Calculated properties

TlBS2 [No. 166], at a temperature of 600 K | r2SCAN meta-GGA | median heat-carrier speed in the most thermally conductive direction 1.2 km s⁻¹ | median phonon scattering time for heat-carrying modes in the direction of best heat conduction 0.89 ps
pyrophanite (manganese(II) titanate) [No. 148] | HSE06 hybrid DFT | high-frequency dielectric constant 5.04 | refractive index n 2.25 | optical anisotropy Δn 0.173 | reflectivity below the band gap 0.147 | α_e 7.48 Å³ per formula unit [observed: refractive index 2.21 (at 589 nm, least principal value), size of the birefringence 0.27 (pyrophanite, at 589 nm)]